| compound | space group | case | method | remark | initial-state Sn 3d binding-energy shift from the perfect crystal (mean over 4 atoms 2.3 Å from the defect's centre) [eV] | initial-state Sn 3d binding-energy shift from the perfect crystal (mean over 3 atoms 4.3 Å from the defect's centre) [eV] |
|---|---|---|---|---|---|---|
| α-SnO | P4/nmm | vacancy of O next to interstitial H, charge +1 | DFT (r2SCAN) | such values missed their lab check, which had only other elements; the H fills the vacancy | 0.33 | 0.10 |